Simulation summary

| compound | space group | functional | direct absorption edge (α = 1 μm⁻¹) [eV] | calculated excess of the optical onset over the energy gap [eV] | direct absorption edge (α = 10 μm⁻¹) [eV] | direct-transition absorption coefficient α(589 nm) [per μm] | ideal solar cell efficiency for a 0.5 μm thick absorber with direct absorption only [%] |
|---|---|---|---|---|---|---|---|
| NbBaF₇ | P2₁/m | r2SCAN shifted to the HSE06 gap | 7.08 | 0.12 | 7.60 | 0.00 | 0.0 |
| CsPbBr2Cl | Cmcm | r2SCAN shifted to the HSE06 gap with spin–orbit coupling | 3.19 | 0.14 | 3.55 | 0.00 | 2.7 |
| In₂K₃I₅ | C2/m | r2SCAN+rVV10 shifted to the HSE06 gap | 3.03 | 0.05 | 3.44 | 0.00 | 4.0 |
| Cs₂S₂ | Immm | r2SCAN+rVV10 shifted to the HSE06 gap | 3.14 | 0.44 | 4.19 | 0.00 | 2.9 |
| ZnCr₂Se₄O₁₂ | Pc | r2SCAN+U shifted to the HSE06 gap | 4.30 | 0.34 | 5.42 | 0.00 | 0.0 |
| C10H10Cl2N2S2Zn | C2/c | r2SCAN+rVV10 shifted to the HSE06 gap | 3.33 | 0.03 | 3.34 | 0.00 | 2.1 |
| PdCaO₃ | P6₃22 | r2SCAN shifted to the HSE06 gap | 3.59 | 0.15 | 4.03 | 0.00 | 0.9 |
| CaThCl6 | R-3 | r2SCAN+rVV10 shifted to the HSE06 gap | 6.53 | 0.14 | 6.67 | 0.00 | 0.0 |
| C₃₂H₂₈Cl₄CuN₆O₂ | P1̄ | r2SCAN+rVV10 shifted to the HSE06 gap | 4.27 | 1.01 | 4.66 | 0.00 | 0.2 |
| CsKNpCl6 | P-31c | r2SCAN+rVV10 shifted to the HSE06 gap | 3.63 | 0.06 | 5.00 | 0.00 | 0.5 |
| VCa₂O₄Cl | Pbcm | r2SCAN shifted to the HSE06 gap | 5.11 | 0.18 | 5.43 | 0.00 | 0.0 |
| C₁₄H₁₆O₈S | P2₁ | r2SCAN+rVV10 shifted to the HSE06 gap | 5.03 | 0.01 | 5.12 | 0.00 | 0.0 |